- CaMgInSiAs (P3m1): r²SCAN formation energy from the elements -0.67 eV/atom
- Ba3YIn2O4 (P4/nmm): r²SCAN formation energy from the elements -2.42 eV/atom